HgCd4O5 (C2) by r²SCAN => ΔHf -1.08 eV per atom
1T-CoTe2 by r2SCAN+rVV10 => crystal density 7.74 g/cc, energy relative to competing phases 21 meV per atom, energy of cohesion 3.50 eV per atom, total DOS at the Fermi energy 0.45 per eV per atom; vs measured: CoTe2 (marcasite, Pnnm): density 8 g/cm³ (from X-ray cell), cohesive energy 3.1 eV per atom (atomization enthalpy at 298 K, emf cell)
GaNb5Zr4 (P4mm) by PBE => volume 19.8 Å3/atom
Ba2NaO10Ta3 (I-4m2) by r2SCAN+rVV10 => net spin moment 0.00 μB per atom
PO2Cl3 (P21) by r2SCAN+D4 => volume 21.2 Å3/atom
B2PtTa5 (I4/mcm) by PBE => volume 14.7 Å3/atom
KCuO2 (Cmcm), start: r²SCAN by G₀W₀@r2SCAN => offset of the smallest direct gap above the band gap in G0W0 starting from r2SCAN 0.41 eV
Ba3Se5Tl4 (R-3m) by r2SCAN+rVV10 => net spin moment 0.00 μB per atom